Crystal & Symmetry & Functional & Result \\
\hline
MgNiB$_{4}$ & Pbam & r2SCAN & ratio of absorption cross-section to particle volume for a small sphere suspended in water at wavelengths of 400 to 700 nm 15 μm²/μm³; ratio of absorption cross-section to particle volume for a small sphere suspended in water at wavelengths of 700 to 1350 nm 8.1 μm²/μm³ \\
LaTaON$_{2}$ & Fmmm & r2SCAN & c-axis hole effective mass 0.75 m_0; b-axis hole effective mass 0.85 m_0; effective hole mass parallel to a 7.7 m_0 \\
Pt$_{6}$Zn$_{5}$Ga & Immm & r2SCAN & spectral reflectance R(λ) at 450 nm 49 %; spectral reflectance R(λ) at 550 nm 54 %; spectral reflectance R(λ) at 633 nm 58 %; spectral reflectance R(λ) at 650 nm 58 % \\
CaIn$_{8}$ & I4/mmm & r2SCAN & interband ε$_{2}$ at 3 eV 5.6; interband ε$_{2}$ at 5 eV 1.6 \\